{"formula": "Ca2AuSb", "sg": "Fm-3m, no. 225", "xc": "HSE06 with spin-orbit coupling", "Eg,dir − Eg (HSE06+SOC) [eV]": 0.00, "HSE06 energy gap without minus with spin-orbit interaction [eV]": 0.25}